Calculations on Rh3Ho7 (P63mc) with r²SCAN yield an ω_p of 1.07 eV, an rms Fermi velocity ⟨v_F²⟩^(1/2) of 1.50 ×10⁵ m/s, a bulk resistivity × electron mean free path of 69.5 ×10⁻¹⁶ Ω m², a minimum unscreened plasma frequency of 0.99 eV, a largest principal plasma frequency of 1.20 eV and a ρλ along the most favorable axis of 57.9 ×10⁻¹⁶ Ω m².

Calculations on Zn5Ni4Nb (P4/mmm) with r²SCAN yield an ω_p of 4.35 eV, an rms Fermi velocity ⟨v_F²⟩^(1/2) of 4.11 ×10⁵ m/s, a bulk resistivity × electron mean free path of 12.5 ×10⁻¹⁶ Ω m², a minimum unscreened plasma frequency of 3.64 eV, a largest principal plasma frequency of 4.67 eV and a ρλ along the most favorable axis of 10.5 ×10⁻¹⁶ Ω m².

With r²SCAN, we obtain for Ga3ZnY4 (Pmm2) an ω_p of 2.96 eV, an rms Fermi velocity ⟨v_F²⟩^(1/2) of 3.48 ×10⁵ m/s, a bulk resistivity × electron mean free path of 20.6 ×10⁻¹⁶ Ω m², a minimum unscreened plasma frequency of 2.14 eV, a largest principal plasma frequency of 3.51 eV and a ρλ along the most favorable axis of 14.7 ×10⁻¹⁶ Ω m².

With r²SCAN, we obtain for In7Sn3Bi2 (P2/m) an ω_p of 6.78 eV, an rms Fermi velocity ⟨v_F²⟩^(1/2) of 10.3 ×10⁵ m/s, a bulk resistivity × electron mean free path of 11.9 ×10⁻¹⁶ Ω m², a minimum unscreened plasma frequency of 6.65 eV, a largest principal plasma frequency of 6.95 eV and a ρλ along the most favorable axis of 11.4 ×10⁻¹⁶ Ω m².

With r²SCAN, we obtain for NbTi7N8 (Fm-3m) an ω_p of 6.97 eV, an rms Fermi velocity ⟨v_F²⟩^(1/2) of 6.62 ×10⁵ m/s and a bulk resistivity × electron mean free path of 6.93 ×10⁻¹⁶ Ω m².

Calculations on Zn5Cu4Pt (P4/mmm) with r²SCAN yield an ω_p of 7.68 eV, an rms Fermi velocity ⟨v_F²⟩^(1/2) of 11.2 ×10⁵ m/s, a bulk resistivity × electron mean free path of 9.81 ×10⁻¹⁶ Ω m², a minimum unscreened plasma frequency of 7.33 eV, a largest principal plasma frequency of 7.85 eV and a ρλ along the most favorable axis of 9.14 ×10⁻¹⁶ Ω m².

Calculations on Zr2Sc2N3 (C2/m) with r²SCAN yield an ω_p of 3.06 eV, an rms Fermi velocity ⟨v_F²⟩^(1/2) of 3.95 ×10⁵ m/s, a bulk resistivity × electron mean free path of 21.9 ×10⁻¹⁶ Ω m², a minimum unscreened plasma frequency of 2.84 eV, a largest principal plasma frequency of 3.27 eV and a ρλ along the most favorable axis of 19.6 ×10⁻¹⁶ Ω m².

With r²SCAN, we obtain for SnNb6Ti2 (C2/m) an ω_p of 2.88 eV, an rms Fermi velocity ⟨v_F²⟩^(1/2) of 2.41 ×10⁵ m/s, a bulk resistivity × electron mean free path of 15.5 ×10⁻¹⁶ Ω m², a minimum unscreened plasma frequency of 2.64 eV, a largest principal plasma frequency of 3.12 eV and a ρλ along the most favorable axis of 13.9 ×10⁻¹⁶ Ω m².

Calculations on Ru7TiO16 (Immm) with r²SCAN yield an ω_p of 2.13 eV, an rms Fermi velocity ⟨v_F²⟩^(1/2) of 2.46 ×10⁵ m/s, a bulk resistivity × electron mean free path of 28.7 ×10⁻¹⁶ Ω m², a minimum unscreened plasma frequency of 1.82 eV, a largest principal plasma frequency of 2.30 eV and a ρλ along the most favorable axis of 24.8 ×10⁻¹⁶ Ω m².

With r²SCAN, we obtain for Nb5S2 (C2/c) an ω_p of 2.89 eV, an rms Fermi velocity ⟨v_F²⟩^(1/2) of 2.81 ×10⁵ m/s, a bulk resistivity × electron mean free path of 17.9 ×10⁻¹⁶ Ω m², a minimum unscreened plasma frequency of 2.06 eV, a largest principal plasma frequency of 3.41 eV and a ρλ along the most favorable axis of 13.1 ×10⁻¹⁶ Ω m².

Calculations on SnZn2Hf (P4/mmm) with r²SCAN yield an ω_p of 5.97 eV, an rms Fermi velocity ⟨v_F²⟩^(1/2) of 8.81 ×10⁵ m/s, a bulk resistivity × electron mean free path of 13.5 ×10⁻¹⁶ Ω m², a minimum unscreened plasma frequency of 5.96 eV, a largest principal plasma frequency of 5.97 eV and a ρλ along the most favorable axis of 13.5 ×10⁻¹⁶ Ω m².

Calculations on Pt4Pd2La2P (I4/mmm) with r²SCAN yield an ω_p of 3.99 eV, an rms Fermi velocity ⟨v_F²⟩^(1/2) of 5.37 ×10⁵ m/s, a bulk resistivity × electron mean free path of 18.2 ×10⁻¹⁶ Ω m², a minimum unscreened plasma frequency of 2.52 eV, a largest principal plasma frequency of 4.55 eV and a ρλ along the most favorable axis of 13.7 ×10⁻¹⁶ Ω m².

Calculations on Ag5Pt3 (C2/m) with r²SCAN yield an ω_p of 5.28 eV, an rms Fermi velocity ⟨v_F²⟩^(1/2) of 5.52 ×10⁵ m/s, a bulk resistivity × electron mean free path of 11.1 ×10⁻¹⁶ Ω m², a minimum unscreened plasma frequency of 4.54 eV, a largest principal plasma frequency of 6.23 eV and a ρλ along the most favorable axis of 7.95 ×10⁻¹⁶ Ω m².

Calculations on InHfCo2 (Fm-3m) with r²SCAN yield an ω_p of 3.74 eV, an rms Fermi velocity ⟨v_F²⟩^(1/2) of 5.54 ×10⁵ m/s and a bulk resistivity × electron mean free path of 20.3 ×10⁻¹⁶ Ω m².

Calculations on AuCuMg2Sb2 (Pm) with r²SCAN yield an ω_p of 1.56 eV, an rms Fermi velocity ⟨v_F²⟩^(1/2) of 4.82 ×10⁵ m/s, a bulk resistivity × electron mean free path of 104 ×10⁻¹⁶ Ω m², a minimum unscreened plasma frequency of 1.49 eV, a largest principal plasma frequency of 1.67 eV and a ρλ along the most favorable axis of 91.2 ×10⁻¹⁶ Ω m².

Calculations on ordered Ba0.2Sr0.8 (R-3m) with r²SCAN yield an ω_p of 1.35 eV, an rms Fermi velocity ⟨v_F²⟩^(1/2) of 1.93 ×10⁵ m/s, a bulk resistivity × electron mean free path of 58.6 ×10⁻¹⁶ Ω m², a minimum unscreened plasma frequency of 0.95 eV, a largest principal plasma frequency of 1.51 eV and a ρλ along the most favorable axis of 48.7 ×10⁻¹⁶ Ω m².